| Formula | Symmetry | System | Theory | Remark | Formation enthalpy [eV per atom] |
|---|---|---|---|---|---|
| ordered KCuS0.5Te0.5 | No. 38 | - | PET-OMAD-S (machine-learned potential) | - | -0.59 |
| CoOs3V4 | No. 123 | - | SevenNet-0 (machine-learned potential) | - | -0.27 |
| Al3Mo2W3 | No. 35 | - | HSE06 | - | -0.02 |
| AgCdCO3H | No. 187 | - | r2SCAN | - | -0.84 |
| LaNi4Sb2 | No. 166 | - | MS1 | doubtful: it includes the strain energy of another functional's geometry | -0.43 |
| ordered Sn0.75Ge0.25Se | No. 160 | - | r2SCAN | - | -0.35 |
| Cd6Se5Te | No. 164 | - | PET-MAD-S 1.6 (machine-learned potential) | - | -0.61 |
| Al5InPSb5 | No. 156 | - | AM05 | doubtful: it includes the strain energy of another functional's geometry | -0.10 |
| In3Ga2As3Sb2 | Imm2 | - | SevenNet-0 (machine-learned potential) | - | -0.19 |
| ordered Mg0.4Cd0.6Se0.8Te0.2 | No. 44 | - | r2SCAN | - | -0.97 |
| GaO3Sc | No. 15 | - | r2SCAN | - | -2.99 |
| CuMo | No. 51 | - | SCAN | doubtful: it includes the strain energy of another functional's geometry | 0.25 |
| AgBiFLa | No. 129 | - | r2SCAN | - | -1.86 |
| ordered Hf0.5Zr0.5Ni2 | No. 164 | - | OFR2 | doubtful: it includes the strain energy of another functional's geometry | -0.44 |
| CFe3Li | No. 221 | - | PBEsol | - | 0.09 |
| C3Nb2Ru2 | No. 12 | - | PBEsol | - | -0.18 |
| Ga4NP2As | P3m1 | - | PBEsol | - | -0.23 |
| Ba4Br10Ge | No. 87 | - | GAM | - | -1.88 |
| NiPtTa5Ti | No. 25 | - | r2SCAN | - | -0.32 |
| AsRb2Tl | No. 38 | - | HSE06 | - | -0.32 |
| BiMgZr | No. 129 | - | PBEsol | - | -0.41 |
| Mn3PdPt2 | No. 156 | FM | PBEsol | - | 0.06 |
| Mn2S6Ta | No. 12 | FM | vdW-DF-cx | doubtful: it includes the strain energy of another functional's geometry | -1.03 |
| MgAl2ZrO6 | P-3m1 | - | SevenNet-0 (machine-learned potential) | - | -2.90 |